According to r²SCAN+D3(BJ), YLu2TaO7 (Cmcm) (remark: doubtful: it includes the strain energy of another functional's geometry) has a formation energy of -3.7 eV per atom. According to DFT-PBEsol, ZrTi4NbN6 (P3m1) has a formation energy of -1.8 eV per atom.